Q: What does RPBE ΔSCF on r2SCAN+rVV10 geometries give for a C atom (in C14H18Ru; bonded to 3 C and Ru) of reacted Ru(EtCp)2 (rearranged) on clean Ru(0001) surface (surface coverage 0.99 nm⁻²) (remark: its lab check passed, but had no case like this; other products may be lower; a charge-transfer final state, so the main line may lie higher)?
A: The C 1s binding energy (referenced to the Fermi level, calibrated to one measured line) is 284.67 eV.

Q: What does r²SCAN give for Sc migration by the vacancy mechanism in zinc-blende GaAs [F-43m] (path: the lowest for long-range travel, on Ga's site, paired with a vacancy of Ga, charge -3)?
A: The migration energy barrier is 2.03 eV.

Q: What does HSEsol give for a Ca_Ga-Mg_Ga pair in beta-gallia [C2/m] (minimum-energy configuration at every charge state) (remark: the pair may not be bound; not checked against measurements)?
A: The trace of the relaxation volume tensor for q = -2, EF at the VBM is 15.9 Å³, the V_rel (q = -2, EF = CBM) is 1.7 Å³, the slope of defect formation energy vs. (001) biaxial tensile strain, charge state -2, Fermi level at VBM is -296 meV/% and the ∂E_form/∂ε for [100] uniaxial loading with free lateral relaxation, tensile strain positive, charge -2, Fermi energy at the VBM is -68 meV/%.

Task: estimate the PBE0-D3(BJ)//ωB97X-D3(BJ) result for the gas-phase silylation MgCp2 + SiH4 → Mg(SiH3)Cp + CpH (remark: not checked against measurements).
Answer: activation enthalpy at 298 K relative to the separated reactants on the singlet surface 128.5 kJ mol⁻¹

Task: estimate the r²SCAN result for an O atom (bonded to 1 In and 2 Ga; 2.71 Å from the defect) at an O vacancy (charge +2; the missing O was bonded to 1 In, 2 Ga and 1 Zn; nearest metals In at 2.0 Å, Ga at 2.0 Å, Zn at 2.2 Å, Ga at 2.4 Å and Ga at 3.4 Å) in a-In–Ga–Zn–O with cation ratio In:Ga:Zn = 2:3:1 (remark: not checked against measurements; a learned potential made the glass; includes a lasting rearrangement of the glass; without the cell's charged background, about 0.2 eV higher per unit of positive charge; with the core hole its sign may differ).
Answer: O 1s XPS binding energy shift (initial-state approximation) referenced to the mean of all O sites in the defect-free film -0.19 eV and defect-induced initial-state shift in the O 1s binding energy of the same atom -0.17 eV

Q: What does r2SCAN with HSE06 band edges give for the point defect W_Al in ordered Ga0.75Al0.25P [P-43m] (chemically ordered alloy) (remark: spin-orbit coupling matters here, and is left out; less sure for a partly filled d or f shell)?
A: The trap level Et − Ev (+/0) is 1.18 eV, the trap depth Ec − Et (+/0) is 1.10 eV, the trap level Et − Ev (0/−) is 1.61 eV and the trap depth Ec − Et (0/−) is 0.67 eV.

Task: estimate the TASK result for C on Si's site with added H near the interface of pseudomorphic Si0.75Ge0.25 on Si(001) (d_int = 3.4 Å (in Si, from interface #1)) (remark: one site in one model; shallow levels aren't counted).
Answer: preferred charge state in the p-type limit (Fermi level at the Si0.75Ge0.25 VBM) 0.00 e and stable defect charge state at EF = EC of Si0.75Ge0.25 -1 e

Q: What does GGA-PBEsol give for an ordered alloy formed by replacing 1 out of every 16 Cu atoms with Cd in copper [Fm-3m] (neutral Im-3m Cu15Cd cell, [110] uniaxial tensile loading, all other stresses relaxed to zero) (remark: not checked against measurements; earlier instabilities weren't tested)?
A: The tensile σ_ideal (first true-stress peak) is 4.63 GPa, the engineering strain at the peak of the tensile stress–strain curve is 6.8 % and the relative change in ideal tensile strength (ITS) compared with the undoped material is -18.5 %.